* the reaction Al(CH3)2Cl* + TiCl4* → Al(CH3)2Cl2* + TiCl3* on Al-terminated Al3Ti(110): rev-vdW-DF2 (remark: this method missed its lab check; an adsorbate has partly split; close to its periodic image, so may depend on the cell's size) ΔE‡ from the separately adsorbed reactants 1.08 eV
* surface reaction WBr2(ads) + H(ads) → WBr(ads) + HBr(ads) on W(110): optB88-vdW//rev-vdW-DF2 (remark: the same calculation in rev-vdW-DF2 missed its lab check; probably too high; only an estimate, as no saddle converged) ΔE‡ from the separately adsorbed reactants 3.00 eV
* the reaction cyclo[C(CHCH3)CHCHCHCHCH]* + O* → cyclo[C(CHCH2)CHCHCHCHCH]* + OH* on Mo(111): optB88-vdW//rev-vdW-DF2 (remark: the same calculation in rev-vdW-DF2 missed its lab check) ΔE‡ from the separately adsorbed reactants 0.83 eV
* reaction Ir(acac)(CO)2* + O* → Ir(acac)(CO)* + CO2* on Ir(111), acac: acetylacetonate: RPBE//rev-vdW-DF2 (remark: the saddle is only one stage's, and another may be higher; DFT didn't follow the whole path) ΔE‡ from the separately adsorbed reactants 2.08 eV
* reaction Ru(hfac)* + H* → Ru* + Hhfac* on Ru(0001), Hhfac: hexafluoroacetylacetone (enol), hfac: hexafluoroacetylacetonate: rev-vdW-DF2 (remark: this method missed its lab check; the saddle is only one stage's, and another may be higher; the barrier may be far too high, as the path may not begin at the reactant's lowest pose; DFT didn't follow the whole path) ΔE‡ from the separately adsorbed reactants 1.83 eV
* the reaction cyclo[C(O)CH2CH2CHCHCH2CH2CH]* + O* → cyclo[C(O)CH2CHCHCHCH2CH2CH]* + OH* on Cu(111): rev-vdW-DF2 (remark: this method missed its lab check) ΔE‡ from the separately adsorbed reactants 0.51 eV
* adsorbed WO(OH) + adsorbed H → adsorbed WO + adsorbed H2O on Si-terminated tetragonal WSi2(112): RPBE//rev-vdW-DF2 (remark: the saddle is only one stage's, and another may be higher; DFT didn't follow the whole path) ΔE‡ from the separately adsorbed reactants 1.92 eV
* reaction Ti(N(CH3)2)2* + H* → Ti(N(CH3)2)* + HN(CH3)2* on N/Ti-terminated TiN(100): optB88-vdW//rev-vdW-DF2 (remark: the same calculation in rev-vdW-DF2 missed its lab check; the saddle is only one stage's, and another may be higher; DFT didn't follow the whole path) ΔE‡ from the separately adsorbed reactants 1.75 eV
* the reaction CH3CH(CH)NC(CH3)N* + O* → CH3CH(C)NC(CH3)N* + OH* on Co(0001): r2SCAN+rVV10//rev-vdW-DF2 (remark: the same calculation in rev-vdW-DF2 missed its lab check) ΔE‡ from the separately adsorbed reactants 1.33 eV
* reaction H2* + Br* → HBr* + H* on Si/Ti-terminated C54-TiSi2(131) (axes a < b < c): rev-vdW-DF2 (remark: this method missed its lab check; DFT didn't follow the whole path; the top lies below the separated reactants or products) ΔE‡ from the separately adsorbed reactants 1.66 eV
* surface reaction CH3CNC(ads) + O(ads) → CH2CNC(ads) + OH(ads) on Rh(111): r2SCAN+rVV10//rev-vdW-DF2 (remark: the same calculation in rev-vdW-DF2 missed its lab check; the slab's lower magnetic state isn't used) ΔE‡ from the separately adsorbed reactants 1.09 eV
* CoCl2* + Al* → AlCl* + CoCl* on the Al/Co-terminated CoAl(110) surface: r2SCAN+rVV10//rev-vdW-DF2 (remark: the same calculation in rev-vdW-DF2 missed its lab check; the energy of spin polarization is rev-vdW-DF2's; the saddle is only one stage's, and another may be higher; a lower minimum lies just before the saddle; DFT didn't follow the whole path; the slab's lower magnetic state isn't used) ΔE‡ from the separately adsorbed reactants 0.11 eV
* conversion of Ta(CH3CH(CH2)CH3)Br4* + H* to TaBr4* + CH3CH(CH3)CH3* over the Al-terminated (110) surface of Al3Ta: r2SCAN+rVV10//rev-vdW-DF2 (remark: the same calculation in rev-vdW-DF2 missed its lab check) ΔE‡ from the separately adsorbed reactants 0.70 eV
* the reaction RhCl3* + H* → RhCl2* + HCl* on Si-terminated MnP-type RhSi(011) (axes b < a < c): optB88-vdW//rev-vdW-DF2 (remark: the same calculation in rev-vdW-DF2 missed its lab check; the saddle is only one stage's, and another may be higher; DFT didn't follow the whole path) ΔE‡ from the separately adsorbed reactants 0.93 eV
* the reaction AlF* + H* → Al* + HF* on Al-terminated γ-TiAl(110): rev-vdW-DF2 (remark: this method missed its lab check; the saddle has no imaginary mode on a rigid slab) ΔE‡ from the separately adsorbed reactants 2.67 eV
* RuF5* + Al* -> RuF4* + AlF* step on the Al-terminated RuAl(100) slab: RPBE//rev-vdW-DF2 (remark: the saddle is only one stage's, and another may be higher; DFT didn't follow the whole path) ΔE‡ from the separately adsorbed reactants 0.49 eV